The reaction Si-H + HCl → Si-Cl + H2 of one molecule with one Si-H bond in Si₄₆N₃₂C₂₆H₂₈ model of a-SiCN:H at 21 at% H (at one 1.49 Å bond picked as typical, with the attacked Si bonded to 1 H, 1 N and 2 C, and the leaving H to 1 Si) was studied in r2SCAN on r2SCAN+rVV10 geometries (remark: barely checked against measurements; the glass is a bond-switching model; other bonds change too; this glass's gap and easiest reactions may be those of defects; probably about 0.2 eV too low, to judge by coupled cluster on molecules), where its transition-state energy (relative to the free gas and the empty glass) equals 1.60 eV and its activation barrier (from the molecule's lowest state beside the bond) equals 0.54 eV. The reaction O-H* + WF6 → O-WF5* + HF (first ligand exchange) on hydroxylated β-Ga2O3(010), with 5.8 terminal OH and 5.8 bridging OH per nm² (1.37 nm² cell) was studied in rev-vdW-DF2//r2SCAN+rVV10 (remark: r2SCAN+rVV10 missed its lab check on barriers; a higher saddle may lie on the way; a lower path may exist), where its transition-state energy (relative to the separated reactants) equals -0.18 eV, its reverse barrier (from an intermediate) equals 0.73 eV and its overall barrier (largest rise from any state to a later one, desorption included) equals 0.58 eV. Within rev-vdW-DF2 on r2SCAN+rVV10 geometries, the reaction Se-Se + H2 → Se-H + H-Se of one molecule with one Se-Se bond in amorphous GeSe2 (at one 2.31 Å bond picked for a low transition state and for a low product, with the attacked Se bonded to 1 Se and 1 Ge, and the leaving Se to 1 Se and 1 Ge at an angle of 100° to the bond) (remark: barely checked against measurements; a learned potential made the glass; other bonds change too; probably about 0.2 eV too low, to judge by coupled cluster on molecules; the highest of 2 saddles; a higher saddle may lie on the way) is found to have a transition-state energy (relative to the free gas and the empty glass) of 0.85 eV and an activation barrier (from the molecule's lowest state beside the bond) of 0.96 eV. The etch step (*N)2(*NH)Si(CH3) + HF(g) + H2O(g) → (*N)2SiF(CH3)···*NH2 + H2O(g) (HF adding across the Si-N back bond (to *NH), with H2O as the proton's relay) on β-Si3N4(0001) with 6.0 NH2 and 6.0 NH per nm² (1.50 nm² cell) was studied in r2SCAN+rVV10 (remark: this method missed its lab check on barriers), where its transition-state energy (relative to the separated reactants) equals -0.10 eV and its reverse barrier (from an intermediate) equals 0.35 eV. Within rev-vdW-DF2//r2SCAN+rVV10, the etch step (*Ge)GeCl3 + Cl(g) → *Ge• + GeCl4(g) (Cl• breaking the last Ge-Ge back bond) on Ge(111) with one H on each top Ge atom (1.25 nm² cell) (remark: r2SCAN+rVV10 missed its lab check on barriers; a barrierless path may exist; any barrier to the etchant's arrival is left out; its electronic state is in doubt; semilocal DFT tends to lower or remove radicals' barriers; the saddle covers only a later part of the step; without the halogen atom's spin-orbit coupling) is found to have a transition-state energy (relative to the separated reactants) of -1.48 eV. The reaction Te-O + NH3 → Te-NH2 + H-O of one molecule with one Te-O bond in amorphous phase of TeO₂ (at one 2.12 Å bond picked for a low product, with the attacked Te bonded to 4 O, and the leaving O to 2 Te at an angle of 141° to the bond) was studied in PBE0-D3(BJ) on r2SCAN+rVV10 geometries (remark: barely checked against measurements; a learned potential made the glass; probably about 0.2 eV too low, to judge by coupled cluster on molecules; the highest of 2 saddles), where its transition-state energy (relative to the free gas and the empty glass) equals 1.13 eV. The reaction Si-Si + H2 → Si-H + H-Si of one molecule with one Si-Si bond in silicon-rich hydrogenated amorphous silicon nitride (SiN:H) with 13% H (modelled as Si52N56H16) (at one 2.37 Å bond picked as typical, with the attacked Si bonded to 2 N and 2 Si, and the leaving Si to 1 H, 2 N and 1 Si at angles of 100°, 114° and 119° to the bond) was studied in r2SCAN on r2SCAN+rVV10 geometries (remark: barely checked against measurements; the glass is a bond-switching model; other bonds change too; probably about 0.2 eV too low, to judge by coupled cluster on molecules; the highest of 2 saddles; a higher saddle may lie on the way), where its transition-state energy (relative to the free gas and the empty glass) equals 2.83 eV and its activation barrier (from the molecule's lowest state beside the bond) equals 2.84 eV. Within r2SCAN on r2SCAN+rVV10 geometries, the reaction W-O + HBr → W-Br + H-O of one molecule with one W-O bond in amorphous phase of WO₃ (at one 1.69 Å bond picked as typical, with the attacked W bonded to 5 O, and the leaving O to 1 W) (remark: barely checked against measurements; a learned potential made the glass; its cells are open ones, with large voids; probably about 0.2 eV too low, to judge by coupled cluster on molecules; the search is unsure in glasses with a metal; the attacked bond doesn't fully break) is found to have a transition-state energy (relative to the free gas and the empty glass) of 0.88 eV and an activation barrier (from the molecule's lowest state beside the bond) of 1.09 eV.